DFT results

Q: What does MS2 give for Ta3V3Si2Ge [P-6]?
A: The density of states within about 0.4 eV of the Fermi level is 0.468 states/eV per atom, the spin polarisation near the Fermi level is -15.68 % and the largest spin moment on one atom is 1.255 μB.

Q: What does optPBE-vdW give for substitutional vanadium on the copper site in Cu3AsS4 [P-43m] (1/12 substitution)?
A: The density of states within about 0.4 eV of the Fermi level is 0.344 states/eV per atom.

Q: What does DFT-HSE06 give for Pt5PdGe2Si [Cm]?
A: The density of states within about 0.4 eV of the Fermi level is 0.157 states/eV per atom.

Q: What does DFT-HSE06 give for In substituting for Mg (3-fold site) in Ca3Mg7Zn4 [C2/m] (1 in 21)?
A: The density of states within about 0.4 eV of the Fermi level is 0.456 states/eV per atom.